The reaction [C8H17O3P]H* + HfCp(NMe2)3 → [C8H17O3P]Hf(C5H5)(NMe2)2* + HNMe2 (HfCp(NMe2)3 = (cyclopentadienyl)tris(dimethylamido)hafnium) at a full inhibitor layer of octylphosphonic acid (bound by OctPO3H2 + NH2* → PC8H18O3* + NH3; 4.3 per nm²) on non-crystalline Si₃N₄ with 4.3 surface NH₂ and 4.3 surface NH per square nanometer (1.16 nm² cell, gas at 10 Pa) was studied in transition-state theory on r2SCAN+rVV10 (remark: not checked against measurements; from a constrained structure, not a true saddle; its edge-sharing tetrahedra may be unusually reactive; one patch of a glass that a learned potential made; the final products' energy is unknown; the slab has a lower form; with estimated vibrations), where its log10 of the net rate per site in s⁻¹, ignoring competing reactions (150 °C) equals -62.0, its log10 of the net rate per site in s⁻¹, ignoring competing reactions (250 °C) equals -51.0 and its log10 of the net rate per site in s⁻¹, ignoring competing reactions (350 °C) equals -43.5.

Within transition-state theory on ωB97M-V//r2SCAN+rVV10, the reaction [C6H6N]* + ZrCl4 → Cl* + [C6H6N]ZrCl3 at a full inhibitor layer of aniline (bound by aniline + OH* → C6H6N* + H2O; 4.2 per nm²), less one molecule per cell, on amorphous HfO₂ with 6.7×10¹⁴ OH/cm² (1.19 nm² cell, gas at 10 Pa) (remark: not checked against measurements; from a constrained structure, not a true saddle; in the adsorbed product the ligand only bridges to the surface; one patch of a glass that a learned potential made; the constraint may raise the top; the products lie above the transition state; with estimated vibrations) is found to have a log10 of the net rate per site in s⁻¹, ignoring competing reactions (150 °C) of -7.1, a log10 of the net rate per site in s⁻¹, ignoring competing reactions (250 °C) of -2.2 and a log10 of the net rate per site in s⁻¹, ignoring competing reactions (350 °C) of 0.4.

Within transition-state theory on r2SCAN+rVV10, the reaction Ru(tmm)(CO)3 → Ru(tmm)(CO)2* + CO* (Ru(tmm)(CO)3 = tricarbonyl(trimethylenemethane)ruthenium) at a full inhibitor layer of octylphosphonic acid (bound by OctPO3H2 → PC8H18O3* + ½ H2; 5.0 per nm²), less one molecule per cell, on clean TiN(100) (1.78 nm² cell, gas at 10 Pa) (remark: not checked against measurements; from a constrained structure, not a true saddle; its electronic state is in doubt; the final products' energy is unknown; with estimated vibrations) is found to have a log10 of the net rate per site in s⁻¹, ignoring competing reactions (150 °C) of -37.5, a log10 of the net rate per site in s⁻¹, ignoring competing reactions (250 °C) of -30.8 and a log10 of the net rate per site in s⁻¹, ignoring competing reactions (350 °C) of -26.2.

The reaction Ir(MeCp)(chd) → Ir(MeCp)* + chd (Ir(MeCp)(chd) = (1,3-cyclohexadiene)(methylcyclopentadienyl)iridium) on amorphous SiO₂ with 4.1×10¹⁴ OH/cm² (1.45 nm² cell, gas at 10 Pa) was studied in transition-state theory on r2SCAN+rVV10 (remark: this method missed its lab check on sticking probabilities; one patch of a glass that a learned potential made; the adsorbed product is no minimum; the products lie above the transition state; the slab has a lower form; with estimated vibrations), where its log10 of the net rate per site in s⁻¹, ignoring competing reactions (150 °C) equals -34.5, its log10 of the net rate per site in s⁻¹, ignoring competing reactions (250 °C) equals -27.1, its log10 of the net rate per site in s⁻¹, ignoring competing reactions (350 °C) equals -22.1 and its log10 of the net rate per site in s⁻¹, ignoring competing reactions (450 °C) equals -18.5.